Computed values

La12Ni5Sn (space group Immm) by r²SCAN => nearest neighbours (Ni–Ni) 2.66 Å, nearest neighbours (La–Ni) 2.77 Å, nearest neighbours (La–Sn) 3.56 Å
tetragonal LaIn3 (space group #139) by r²SCAN => nearest neighbours (In–In) 3.32 Å, nearest neighbours (La–In) 3.33 Å
monoclinic Mg5Zr (space group #12) by r²SCAN => nearest neighbours (Mg–Mg) 3.11 Å, nearest neighbours (Zr–Zr) 3.11 Å
orthorhombic Eu2CrO3 (space group #71) by r2SCAN+U => nearest neighbours (Cr–O) 1.94 Å, nearest neighbours (Eu–O) 2.42 Å
Rh2Pd3Pt2 (space group P-1) by r²SCAN => nearest neighbours (Rh–Pt) 2.72 Å, nearest neighbours (Rh–Pd) 2.73 Å, nearest neighbours (Pd–Pt) 2.74 Å
Y8CP3Se3 (space group R-3m) by r²SCAN => nearest neighbours (Y–C) 2.57 Å, nearest neighbours (Y–P) 2.75 Å, nearest neighbours (Y–Se) 2.90 Å
anti-K2NiF4-type Ca4As2O by r²SCAN => nearest neighbours (Ca–O) 2.27 Å, nearest neighbours (Ca–As) 2.95 Å
trigonal Hf3ZrAl8 (space group #156) by r²SCAN => nearest neighbours (Al–Al) 2.56 Å, nearest neighbours (Hf–Al) 3.07 Å, nearest neighbours (Zr–Al) 3.08 Å
cubic Zr6Ni16Si7 (space group #225) by r²SCAN => nearest neighbours (Ni–Si) 2.33 Å, nearest neighbours (Zr–Ni) 2.75 Å
tetragonal Sr2MnRh3Sn4 (space group #115) by r²SCAN => nearest neighbours (Rh–Sn) 2.66 Å, nearest neighbours (Mn–Sn) 2.71 Å, nearest neighbours (Sr–Sn) 3.45 Å
monoclinic Mg2AgAu2 (space group #12) by r²SCAN => nearest neighbours (Mg–Au) 2.76 Å, nearest neighbours (Mg–Ag) 2.77 Å
tetragonal Ti5AlSn2 (space group #140) by r²SCAN => nearest neighbours (Al–Al) 2.57 Å, nearest neighbours (Ti–Ti) 2.57 Å, nearest neighbours (Ti–Al) 2.76 Å, nearest neighbours (Ti–Sn) 2.78 Å
orthorhombic Y6Fe (space group #62) by r²SCAN => nearest neighbours (Y–Fe) 2.65 Å
monoclinic CaCu3O(PO4)3 (space group #11) by r²SCAN => nearest neighbours (P–O) 1.49 Å, nearest neighbours (Cu–O) 1.79 Å, nearest neighbours (Ca–O) 2.22 Å
triclinic Cu2Mn3Cr(PO4)6 (space group #1) by r2SCAN+U => nearest neighbours (P–O) 1.49 Å, nearest neighbours (Mn–O) 1.83 Å, nearest neighbours (Cr–O) 1.91 Å, nearest neighbours (Cu–O) 1.96 Å
trigonal CsAg3SeS (space group #156) by r2SCAN+rVV10 => nearest neighbours (Ag–S) 2.39 Å, nearest neighbours (Ag–Se) 2.49 Å, nearest neighbours (Cs–S) 3.62 Å